DFT results

Rb3In2As2 [Immm], (013) surface | r2SCAN+rVV10 | surface energy σ: 0.37 J m⁻²
Au₆LiMg₈ [R-3, No. 148], (3-1-21) slab | r2SCAN | surface energy σ: 0.91 J m⁻²
Ti2SnO6 [P-31m], (11-22) surface | r2SCAN | surface energy σ: 1.16 J m⁻²
Zr2CoGa8 [P4/mmm], (100) surface, no spin | r2SCAN | surface energy σ: 1.18 J m⁻²
Sc4Pd2In5 [Pbam], (130) surface | r2SCAN | surface energy σ: 1.19 J m⁻²
AgCuIn₁₀S₁₆ [P-4m2, No. 115], (210) slab | r2SCAN (remark: perhaps lowered by a distortion) | surface energy σ: 0.48 J m⁻²
titanium silicon carbide (Ti₃SiC₂) [P6₃/mmc, No. 194], (10-12) slab | r2SCAN+rVV10 | surface energy σ: 2.71 J m⁻²
MgNi₆Pr₁₂ [Im-3, No. 204], (310) slab, treated as non-magnetic | r2SCAN | surface energy σ: 1.01 J m⁻²
Au₃Ga₄Sr [P4/mmm, No. 123], (211) slab | r2SCAN | surface energy σ: 0.85 J m⁻²
Mn₃Si₂V₃ [R32, No. 155], (11-20) slab | r2SCAN | surface energy σ: 2.25 J m⁻²
Ba2CaAs2 [Ibam], (141) surface | r2SCAN+rVV10 | surface energy σ: 0.69 J m⁻²
IrNiScSi₃ [I4/mmm, No. 139], (112) slab, treated as non-magnetic | r2SCAN | surface energy σ: 1.85 J m⁻²
bismuth-II, (111) slab | r2SCAN+rVV10 | surface energy σ: 0.43 J m⁻²; vs experiment: Bi (phase not stated): mean surface energy 0.55 J/m² (523 K)
Hf₂IrNZr [Cmcm, No. 63], (131) slab | r2SCAN | surface energy σ: 2.11 J m⁻²
PRaRh [P2₁3, No. 198], (100) slab | r2SCAN | surface energy σ: 0.84 J m⁻²
Fe₃GaGe₂ [P6/mmm, No. 191], (11-21) slab | r2SCAN | surface energy σ: 1.65 J m⁻²
CaCrF₇Ra [P2₁/c, No. 14], (11-1) slab, treated as non-magnetic | r2SCAN+U | surface energy σ: 0.53 J m⁻²
Sr2CaReO6 [P21/c], (111) surface | r2SCAN | surface energy σ: 1.08 J m⁻²
γ-gallium [Cmcm, No. 63], (100) slab | r2SCAN (remark: perhaps lowered by a distortion) | surface energy σ: 0.57 J m⁻²; vs experiment: Ga (Cmce): mean surface energy 0.767 J/m² (283 to 293 K)
BiNiTe [P2₁3, No. 198], (210) slab, treated as non-magnetic | r2SCAN+rVV10 | surface energy σ: 0.65 J m⁻²
ScFe3Si2 [Pmmn], (102) surface | r2SCAN | surface energy σ: 2.12 J m⁻²
Nb₂NiSi₂ [Immm, No. 71], (112) slab, treated as non-magnetic | r2SCAN | surface energy σ: 2.36 J m⁻²
Co₃Fe₁₃ [P4/mmm, No. 123], (211) slab | r2SCAN | surface energy σ: 2.74 J m⁻²
zircon scandium vanadate, (100) slab | r2SCAN | surface energy σ: 0.60 J m⁻²